First-principles data

When an O atom (bonded to 1 In, 1 Ga and 2 Zn; 2.65 Å from the defect) at an O vacancy (charge 0; the missing O was bonded to 2 In and 2 Zn; nearest metals Zn at 1.5 Å, In at 1.9 Å, In at 2.0 Å, Zn at 2.9 Å and Zn at 3.5 Å) in amorphous mixed oxide of indium, gallium and zinc in the atomic proportions 5:1:3 is calculated with DFT (r2SCAN) (remark: not checked against measurements; a learned potential made the glass; the structure isn't a minimum in HSE06; with the core hole its sign may differ), the initial-state ΔBE(O 1s) vs. the O mean in the defect-free film is 0.00 eV and the initial-state O 1s core-level shift (CLS) from the same atom's binding energy in the pristine structure is -0.02 eV.
We ran TASK on a Si vacancy with added 3 H near the interface of amorphous SiO₂ on amorphous InGaZnO₄ (1.8 Å into the amorphous SiO2 from interface 1) (remark: one site in one model; includes a wider rearrangement of the stack; an unsure charge correction; the same calculation in HSE06 missed its lab check) and found that its (+1/-1) charge transition level above the a-InGaZnO₄ VBM is 0.28 eV.
We ran PBEsol on HSE06 geometries on the F_O-V_O associate in alpha-quartz GeO₂ (space group P3₁21) (charge 0, spin 1/2, about C1 symmetry, nucleus: Ge with 2 O at 1.78 to 1.79 Å, 2.77 Å from the atom with the most spin) (remark: this charge is never the stable one) and found that its nuclear quadrupole coupling constant C_Q of ⁷³Ge is -82.9 MHz and its atomic spin population (Voronoi partitioning) is 0.257 electrons.
We ran HSE06+rVV10 on r2SCAN+rVV10 geometries on one Pb adatom on free-standing monolayer h-BN with a four-atom hole (one N and its three neighbours) whose 6 rim atoms are replaced by O (remark: the same calculation in r2SCAN+rVV10 missed its lab check) and found that its E_bind at the most favourable binding site, free-atom reference, positive when bound is 0.53 eV, its penetration transition-state energy vs. free atom is 0.64 eV, its energy at the most stable site relative to an adatom on the pristine sheet is -0.02 eV and its E_TS for penetration vs. adatom on the pristine sheet is 1.15 eV.
We ran hybrid DFT (HSE06) on interstitial F atom in the vicinity of the a-Al₂O₃/a-InGaZn₄O₇ interface (3.7 Å into the amorphous Al2O3 from interface 1, bonded to 1 Al at charge +1, bonded to 2 Al at charge -1) (remark: one site in one model) and found that its net spin moment of the cell at charge -1 is 0.00 Bohr magnetons, its shortest interatomic distance from the F atom to a bonded neighbour, Al, charge state -1 is 1.820 Å and its IAO charge of the F atom, charge state -1 is -0.49 e.
When the first transition state in the aqueous cleavage of the Si-Si bond of SiF3-SiH2SiH3 (a cluster model of silicon) by water (3 further explicit waters, in pure water, associative path; at this point: Si-O forms and H transfer) is calculated with ωB97M-V/SMD//B3LYP-D4, the Si–Si(leaving group) Wiberg bond index is 0.90, the IAO partial charge of the central Si is 1.68 e, the IAO-derived partial atomic charge on the Si being displaced is 0.11 e and the Wiberg index for the partially formed Si-O bond is 0.24.
We ran LAK with a full core hole on r2SCAN geometries on an O atom (neighbours In at 2.16 Å (which has 6 O), In at 2.16 Å (6 O), In at 2.18 Å (6 O), In at 2.19 Å (5 O); 3.65 Å from the defect) at an O vacancy (charge +2; the missing O was bonded to 2 In and 1 Ga; nearest metals Ga at 2.1 Å, In at 2.4 Å, In at 2.4 Å, Zn at 2.9 Å and In at 3.5 Å) in amorphous mixed oxide of indium, gallium and zinc in the atomic proportions 10:1:1 (1 eV broadening, energy scale calibrated to ZnO's measured peak) (remark: not checked against measurements; a learned potential made the glass) and found that its O K-edge σ_abs at peak 1 of 2 is 1.03 Mb and its σ_abs at O K-edge peak 2 of 2 is 0.90 Mb.
We ran r2SCAN on r2SCAN+rVV10 geometries on a C atom (bonded to 3 H and Si; one of 3 alike) of intact adsorbed SiHMe3 on (-111)-oriented monoclinic ZrO₂ after surface hydroxylation (4.5 × 10¹⁴ OH/cm² in bridging sites) (coverage 0.75 per nm²) and found that its atoms-in-molecules (AIM) charge on C in the ground state is -0.77 e, its Bader charge of C with the core hole (hole charge included) is -1.40 e, its change in adsorbate Bader electron population from the ground state to the core-hole state (overestimates electron transfer) is 0.07 and its spread of the C 1s initial-state shifts across like atoms (highest minus lowest) is 0.08 eV.
When the ligand transfer F* + Si(CH3)3(OCH3) → OCH3* + SiF(CH3)3, which hands OCH3 to a top Zn atom (originally bonded to 4 F and 1 O) on surface-fluorinated wurtzite ZnO(10-10), θ(F) = 11.9 nm⁻² (1.34 nm² cell) is calculated with r2SCAN+rVV10 (remark: the surface is metastable, as it has a lower form), the zero-point correction to the activation barrier from the adsorbed state is -0.01 eV, the zero-point correction to the apparent activation barrier, measured from the separated reactants is -0.02 eV, the zero-point energy correction to the pre-reaction adsorption energy is 0 eV and the ZPVE correction to ΔE_rxn (separated products relative to separated reactants) is 0.00 eV.
When the homogeneous gas-phase protolytic reaction between Sn(CH₃O)(CH₃)₃ and CH₃OH producing Sn(CH₃O)₂(CH₃)₂ and CH₄ is calculated with PW6B95-D3(BJ)//ωB97X-D3(BJ), the enthalpy change from reactants to products at 298 K is -57.5 kJ/mol.
We ran RPBE//rev-vdW-DF2 on the reaction Cu(hfac)(vtms)(g) + 1/2 chd(g) → Cu(s) + Hhfac(g) + vtms(g) + 1/2 C6H6(g) (Hhfac: hexafluoroacetylacetone (enol), chd: 1,3-cyclohexadiene, hfac: hexafluoroacetylacetonate, vtms: vinyltrimethylsilane, SiC5H12) (remark: this method missed its lab check, putting depositions too far uphill) and found that its electronic energy of reaction is -0.25 eV, its reaction free energy ΔG(T = 200 °C, p_i = 1 bar for each gas) is -1.13 eV, its reaction free energy ΔG(T = 300 °C, p_i = 1 bar for each gas) is -1.30 eV and its reaction free energy ΔG(T = 400 °C, p_i = 1 bar for each gas) is -1.46 eV.
When the elementary step SiHCl₃* → SiHCl₂* + Cl* on the Co/Si-terminated CoSi(100) surface precovered by 1.3 iPr-amd nm⁻² (1.56 nm² cell, iPr-amd: N,N'-diisopropylacetamidinate) is calculated with RPBE//rev-vdW-DF2 (remark: the saddle is mainly another motion than the bond's breaking), the activation barrier for the back reaction starting from separately adsorbed products is 1.75 eV.
We ran G0W0@ωB97X-D3(BJ)//ωB97X-D3(BJ) on gaseous BMe2Ph (name: dimethyl(phenyl)borane) and found that its electron binding energy of occupied level 13, numbered downward from the highest with degenerate levels taken together is 17.3 eV and its electron binding energy of occupied level 14, numbered downward from the highest with degenerate levels taken together is 19.5 eV.
We ran rev-vdW-DF2 on the reaction Ti(CH3)2Cp2(g) + SiH4(g) → TiSi(s) + 16/7 CpH(g) + 2 H2(g) + 4/7 CH4(g) (remark: this method missed its lab check, putting depositions too far uphill) and found that its electronic energy of reaction is 0.50 eV, its reaction free energy ΔG(T = 200 °C, p_i = 1 bar for each gas) is -1.43 eV, its reaction free energy ΔG(T = 300 °C, p_i = 1 bar for each gas) is -1.79 eV and its reaction free energy ΔG(T = 400 °C, p_i = 1 bar for each gas) is -2.16 eV.
We ran PBEsol ΔSCF on r2SCAN+rVV10 geometries on an F atom (bonded to Ta, and to Al of the surface; one of 3 alike) of intact adsorbed TaF5 on clean α-Al₂O₃(0001) slab (coverage 0.73 per nm²) (remark: not checked against measurements) and found that its F 1s binding energy shift with respect to the mean F bonded to Ta in the free TaF₅ molecule (5 atoms) is -1.74 eV.
When Cl trapped at a vacancy of B in hafnium boride HfB₂ (space group P6/mmm) (Cl next to 1 B) is calculated with RPBE on rescaled r2SCAN geometries (remark: not checked against measurements), the binding energy E_b between the vacancy and the Cl interstitial (zero-point vibrations omitted, positive if binding is favourable) is 5.82 eV and the trapping energy of interstitial chlorine at the vacancy (positive if trapping is favourable, including r2SCAN zero-point energy) is 5.86 eV.